Computed values

compound & symmetry & system & theory & remark & result \\
\hline
LaBiO₂Te(100) surface & I4mm, tetragonal & 4.0 Å thick film & HSE06 & - & mean distance to the nearest neighbour 2.335 Å; distance between the film's outermost nuclei 4.121 Å; shortest distance between two atoms 2.102 Å \\
beta-ZrSi & Cmcm, orthorhombic & Zr-site In, 1 in every 12 substituted & r²SCAN & - & lattice constant a 3.787 Å; lattice constant b 9.987 Å; lattice constant c 3.760 Å; mean distance from the doped site to its 7 nearest neighbours 2.928 Å; change in volume per atom 0.900 % \\
Ba2RhPdGa & P4/nmm & Rb substituting for Ba (10-fold site), 25% Rb & optB88-vdW & - & density of states within about 0.4 eV of the Fermi level 0.453 states/eV per atom \\
Sr₆Te₄SSe & C2/m, monoclinic & - & LDA & doubtful: it includes the strain energy of another functional's geometry & formation energy -1.99 eV per atom \\
CsAuClF₂ & C2/m, monoclinic & - & PBEsol & - & volume 27.1 Å³ per atom \\
intermetallic Rh₅AgIn₄(110) surface & P4/mmm, tetragonal & 9.0 Å thick film & HSE06 & - & density of states within about 0.2 eV of the Fermi level 0.418 states/eV per atom \\
intermetallic HfRuCoAl & F-43m, cubic & Al-site Zn, 1 in every 8 substituted & r²SCAN & - & substitution energy 1.53 eV \\
ordered Mg₁.₅Zn₀.₂₅Cd₀.₂₅IrSi & Cm, monoclinic & - & PBEsol & - & formation energy -0.55 eV per atom \\
B5N4P & I-4 & - & PET-OMAD-S (machine-learned potential) & - & lowest optical phonon at the zone centre (negative if imaginary) 478.9 cm⁻¹ \\
cerium platinum rhodium boride (CePt₂RhB) & P4/mmm, tetragonal & - & PBEsol+SOC & - & magnetic moment 0.10 μB per atom \\
cobalt gallium germanide (CoGaGe) & F-43m, cubic & (110) slab, 5.9 Å thick film & r²SCAN & - & mean distance to the nearest neighbour 2.384 Å; distance between the film's outermost nuclei 3.906 Å; shortest distance between two atoms 2.362 Å \\
Ti4Mo2CoNi & I4/mmm & - & r²SCAN & - & volume 14.4 Å³ per atom \\
RuIr2Co2 & - & (0001) film, about 10 Å thick (on the ordered crystal's own axes), with Rh for the outermost Ir & BEEF-vdW & - & work function 5.31 eV \\
intermetallic Hf₂FeCu(110) surface & P4/mmm, tetragonal & 4.4 Å thick film & PBEsol & - & density of states within about 0.2 eV of the Fermi level 0.978 states/eV per atom; largest spin moment on one atom 0.000 μB \\
potassium copper nickel fluoride (K₂CuNiF₆) & I4/mmm, tetragonal & K-site Ba, 1 in every 6 substituted & vdW-DF & - & net spin moment of the cell 4 μB; largest spin moment on one atom 1.509 μB \\
calcium yttrium nickel arsenide (CaYNi₂As₂) & P6₃/mmc, hexagonal & neutral vacant Y site, 36-atom host supercell & HSE06 & - & density of states within about 0.4 eV of the Fermi level 0.370 states/eV per atom \\